{"compound": "extra H atom at an interstitial site near the amorphous ZrO2/amorphous Al2O3 interface", "system": "1.7 Å into the amorphous Al2O3 from interface 1, bonded to 1 O at charge +1, bonded to 1 Al at charge -1", "method": "DFT-r2SCAN", "remark": "one site in one model; a metastable level in HSE06; the H stays a proton, with its electrons on the stack's own atoms; the same calculation in HSE06 missed its lab check", "+1/0 trap level above the valence band edge of amorphous ZrO2 [eV]": 3.83, "0/-1 trap level above the valence band edge of amorphous ZrO2 [eV]": 2.31}
{"compound": "gaseous AgF2", "system": "name: silver difluoride", "method": "ωB97M-V//ωB97X-D3(BJ)", "vertical IP [eV]": 12.48}
{"compound": "surface reaction CH2CHCHCH2_ads → CH2CHCHCH_ads + H_ads on single-crystal Rh(111)", "method": "harmonic transition-state theory on optB88-vdW//rev-vdW-DF2", "remark": "the same calculation in rev-vdW-DF2 missed its lab check on barriers", "log10 kf(200 °C) in s⁻¹": 7.7, "log10 kf(300 °C) in s⁻¹": 8.6, "log10 kf(400 °C) in s⁻¹": 9.2, "log₁₀(k_−1/s⁻¹), reverse step, per site with θ = 1 for each reacting adsorbate, T = 300 °C": 7.7, "reactive sticking coefficient at 300 °C (log10)": 0.0}
{"compound": "the gas-phase dissociative ionization e⁻ + BeH2 → BeH + H⁺ + 2 e⁻", "method": "PBE0-D3(BJ)//ωB97X-D3(BJ)", "remark": "not checked against measurements", "thermodynamic threshold energy at 0 K [eV]": 17.40}
{"compound": "hexafluoroacetylacetone (enol) adsorbed on bare α-Al2O3(0001)", "system": "coverage 0.73 per nm², intact", "method": "r²SCAN+rVV10", "remark": "not checked against measurements; at best metastable, as a reacted form is lower in r2SCAN+rVV10; a bond of the surface opens", "E_slab+ads − E_slab − E_ads,free [eV]": -1.72}
{"compound": "transition state of the gas-phase protolysis Ir(acac)(CO)2 + H2O2 → Ir(OOH)(CO)2 + Hacac", "system": "singlet path; Hacac: acetylacetone (enol), acac: acetylacetonate", "method": "ωB97X-D3(BJ)", "forming H–O bond length [angstrom]": 1.33, "H–O Mayer bond order (forming bond)": 0.36}
{"compound": "Ni1 Si1", "space_group": "Pnma", "system": "interstitial phosphorus (P_i) diffusion, at rest P takes a site of Ni and pushes that atom out", "method": "DFT-r2SCAN", "remark": "not checked against measurements; reaching this path from the most stable site may cost more", "activation energy for migration in the (001) plane neglecting zero-point energy [eV]": 1.84, "migration energy Em within the (001) plane including zero-point energy [eV]": 1.83}
{"compound": "gaseous MoOI2", "system": "name: diiodooxomolybdenum", "method": "ωB97M-V//ωB97X-D3(BJ)", "Mo 4d AO contribution to the excess-electron MO (optimized anion) [%]": 79, "Mo 5s AO contribution to the excess-electron MO (optimized anion) [%]": 15, "r_rms (added-electron orbital, anion at its optimized geometry) [angstrom]": 1.5}
{"compound": "an N vacancy near the interface of Si3N4 on the polar faces of GaN", "system": "6.0 Å into the GaN from interface 2, the N face, (000-1), of GaN against Si3N4, total charge +1, reaction: the N vacancy + H2 → 2 H on its cations", "method": "HSE06 + transition-state theory with a kT/h prefactor", "remark": "one path at one site in one model; the H2 is bound to the site; not checked against measurements", "log10 of the reverse-reaction rate per second with zero-point vibrational energy correction, 125 °C": -11.0, "log10 of the reverse-reaction rate per second with zero-point vibrational energy correction, 400 °C": -1.0}
{"compound": "gas-phase dissociative ionization e⁻ + F2 → F⁺ + F + 2 e⁻", "system": "parent molecule: fluorine", "method": "B2GP-PLYP-D3(BJ)//ωB97X-D3(BJ)", "remark": "this method's mean absolute error is over its lab check's limit", "thermodynamic threshold energy at 0 K [eV]": 18.70}
{"compound": "OH-covered Cu2O(100) (5.6 bridging OH per nm²), a model for native Cu oxide", "system": "HfCl4 adsorbed on a full inhibitor layer of aniline (bound by aniline + OH* → C6H6N* + H2O; 4.2 per nm²), 1.43 nm² cell, gas at 10 Pa", "method": "transition-state theory on rev-vdW-DF2//r²SCAN+rVV10", "remark": "not checked against measurements; the adsorbed precursor has a lower state, perhaps behind a barrier; with estimated vibrations", "lg θeq for molecular adsorption at 250 °C, with no reactions considered": -10.1}
{"compound": "amorphous-state AlOF", "system": "reaction AlCl2* + F* + SiCl4(g) → AlCl3* + SiFCl3(g) at a top Al atom (originally bonded to 4 F and 2 O), in a rebuilt form of the surface, 1.39 nm² cell", "method": "ωB97M-V//r²SCAN+rVV10", "remark": "not checked against measurements; a state may be metastable; one site of one small amorphous model", "reaction energy of the ligand uptake step [eV]": 0.23}
{"compound": "an isolated pair of neutral Cr and Hf atoms", "system": "lowest electronic state found, positive if the Hf end is positive", "method": "scalar-relativistic r²SCAN", "μ at 0.3 Å separation [D]": -0.45, "μ at 0.35 Å separation [D]": 1.62, "μ at 0.4 Å separation [D]": 1.36, "μ at 0.45 Å separation [D]": -1.92, "μ at 0.5 Å separation [D]": -3.64, "μ at 0.6 Å separation [D]": -4.17}
{"compound": "gas-phase dissociation CH2=C=O → CO + CH2", "system": "parent molecule: ketene", "method": "CCSD(T)//ωB97X-D3(BJ)", "remark": "not checked against measurements", "bond strength (BDE, 0 K) [eV]": 3.26}
{"compound": "C–C scission step star-C4* → CCC* + C* on the Si-terminated (10-12) facet of TaSi2", "system": "star-C4: three bare carbon atoms around a fourth", "method": "r²SCAN+rVV10//rev-vdW-DF2", "remark": "the same calculation in rev-vdW-DF2 missed its lab check; the surface itself rearranges", "transition-state energy relative to the adsorbed reactant [eV]": 0.98}
{"compound": "underdense amorphous InGaZnO4 of density 5.53 g/cm³", "system": "In atom (neighbours O at 1.97, 2.01, 2.07 and 2.20 Å; nearest metal Ga at 2.75 Å; 3.32 Å from the defect) at an O vacancy (charge +2; the missing O was bonded to 2 In and 1 Zn; nearest metals Zn at 2.8 Å, In at 2.9 Å, Zn at 3.2 Å, In at 3.3 Å and Ga at 3.6 Å)", "method": "LAK on r²SCAN geometries", "remark": "such values missed their lab check, which had only other elements; a learned potential made the glass", "¹¹⁵In quadrupolar coupling constant C_Q [MHz]": 395, "quadrupolar asymmetry parameter ηQ": 0.16}
{"compound": "the gas-phase dissociative ionization e⁻ + AlH2(OSiMe3) → AlH2 + OSiMe3⁺ (rearranged) + 2 e⁻", "method": "ωB97M-V//ωB97X-D3(BJ)", "remark": "not checked against measurements", "thermodynamic threshold energy at 0 K [eV]": 11.77}
{"compound": "the reaction Ru(C2H5)* + O* → Ru(CH3CH)* + OH* on Ru(0001)", "method": "harmonic transition-state theory on optB88-vdW//rev-vdW-DF2", "remark": "the same calculation in rev-vdW-DF2 missed its lab check on barriers", "log10(kf/s⁻¹) at 200 °C, per site at unit coverages": -1.2, "log10(kf/s⁻¹) at 300 °C, per site at unit coverages": 1.2, "log10(kf/s⁻¹) at 400 °C, per site at unit coverages": 2.9, "log₁₀(k_−1/s⁻¹), reverse step, per site with θ = 1 for each reacting adsorbate, T = 300 °C": 6.2}
{"compound": "gaseous diethyl sulfide (Et2S)", "system": "C atom (bonded to 3 H and C; one of 2 alike), isolated molecule", "method": "r²SCAN+rVV10", "d(C–H) [angstrom]": 1.09, "d(C–C) [angstrom]": 1.52}
{"compound": "amorphous In-Ga oxide (In:Ga = 3:1)", "system": "18 Ga atoms, defect-free, quenched sample 1", "method": "DFT-r2SCAN", "remark": "not checked against measurements; a learned potential made the glass", "standard deviation of the initial-state Ga 1s core-level shift across atoms [eV]": 0.28, "most negative Ga 1s core-level binding-energy shift from the average (initial-state approximation) [eV]": -0.62, "largest positive deviation of the initial-state Ga 1s core-electron binding energy (CEBE) from its mean over the atoms [eV]": 0.57}
{"compound": "interstitial H near the interface of nitrided SiO2 on 4H-SiC(11-20)", "system": "1.5 Å into the amorphous SiO2 from interface 2, bonded to 1 N at charge +1, bonded to 1 Si at charge -1", "method": "HISS", "remark": "one site in one model; the defect moves or rebonds away from this site; its depth differs with its charge; the same calculation in HSE06 missed its lab check", "effective Hubbard correlation energy U of the defect at charge 0 [eV]": -2.05}
{"compound": "bare β-Si3N4(0001)", "system": "Cl atom (bonded to Si of the surface) of reacted HCl (split into Cl (on Si) and H (on N)), coverage 0.67 per nm²", "method": "PBEsol ΔSCF on r²SCAN+rVV10 geometries", "remark": "its lab check passed, but had no case like this; the surface is metastable, as it has a lower form; other products may be lower", "Cl 2p3/2 core ionization energy (relative to the vacuum level of the surface with no adsorbate, calibrated using one experimental peak) [eV]": 204.96}
{"compound": "amorphous mixed oxide of indium, gallium and zinc in the atomic proportions 5:1:3", "system": "O atom (bonded to 3 In and 1 Zn; 3.39 Å from the defect) at an O vacancy (charge 0; the missing O was bonded to 3 In and 1 Zn; nearest metals In at 1.7 Å, In at 1.8 Å, In at 2.7 Å, Zn at 2.7 Å and In at 3.6 Å)", "method": "LAK on r²SCAN geometries", "remark": "such values missed their lab check; a learned potential made the glass; the sign means little, as η is near 1", "C_Q (e²qQ/h) of ¹⁷O [MHz]": 2.13}
{"compound": "amorphous In-Ga-O with In:Ga = 1:5", "system": "O atom (of a hydroxyl; neighbours Ga at 1.98 Å (which has 5 O), Ga at 2.24 Å (5 O), In at 2.27 Å (6 O); H at 0.973 Å; 0.97 Å from the defect) at interstitial H (charge -1; as a hydroxyl; nearest metals Ga at 2.5 Å, In at 2.5 Å, Ga at 2.5 Å, Ga at 2.8 Å and In at 2.9 Å)", "method": "DFT-r2SCAN", "remark": "such values missed their lab check; a learned potential made the glass; metals trap two of the electrons, and in HSE06 such forms are almost never as stable as charge +1", "C_Q (e²qQ/h) of ¹⁷O [MHz]": -6.44, "quadrupolar asymmetry parameter ηQ": 0.21}